Computed values

Formula; Case; Method; Remark; Result
(110) diamond surface with H coverage; neutral As atom on C's site, cell cross-section 1.07 nm² parallel to the surface; rev-vdW-DF2//r2SCAN+rVV10; "r2SCAN+rVV10 missed its lab check; a carrier lies partly on the slab's underside; includes a rearrangement of the surface; its electronic state is in doubt"; E_seg (atomic layer 5 → 1, negative = favorable) -3.88 eV
hydrogen-terminated 4H-SiC(11-20) surface; neutral N atom on Si's site, cell cross-section 1.07 nm² parallel to the surface; HSE06-D3(BJ)//r2SCAN+rVV10; "r2SCAN+rVV10 missed its lab check; includes a rearrangement of the surface; the dopant has lost some of that site's bonds"; "E_seg (atomic layer 5 → 1, negative = favorable) -2.70 eV; E_seg (atomic layer 5 → 2, negative = favorable) -0.82 eV; relative energy of the impurity in the third vs. the fifth atomic layer (negative if the third is more stable) -0.14 eV; E_seg(5→4) (negative = favourable) -0.07 eV"
bare GaN(11-20) surface; neutral Sc atom on Ga's site, cell cross-section 1.14 nm² parallel to the surface; HSE06-D3(BJ)//r2SCAN+rVV10; r2SCAN+rVV10 missed its lab check; "E_seg (atomic layer 5 → 1, negative = favorable) -0.52 eV; E_seg (atomic layer 5 → 2, negative = favorable) -0.07 eV; relative energy of the impurity in the third vs. the fifth atomic layer (negative if the third is more stable) -0.02 eV; E_seg(5→4) (negative = favourable) 0.02 eV"
bare AlN(11-20) surface; neutral B atom on Al's site, cell cross-section 1.07 nm² parallel to the surface; HSE06-D3(BJ)//r2SCAN+rVV10; r2SCAN+rVV10 missed its lab check; "E_seg (atomic layer 5 → 1, negative = favorable) -2.46 eV; E_seg (atomic layer 5 → 2, negative = favorable) -0.33 eV; relative energy of the impurity in the third vs. the fifth atomic layer (negative if the third is more stable) -0.03 eV; E_seg(5→4) (negative = favourable) -0.09 eV"
4H-SiC(11-20) surface covered with H atoms; neutral O atom on C's site, calculated in a cell of 1.07 square nanometers; rev-vdW-DF2//r2SCAN+rVV10; "r2SCAN+rVV10 missed its lab check; includes a rearrangement of the surface; other bonds change too; the dopant has lost some of that site's bonds"; "E_seg(5→1), negative when segregation is favoured -0.80 eV; segregation energy from the fifth atomic layer to the second atomic layer (negative if favourable) -0.54 eV"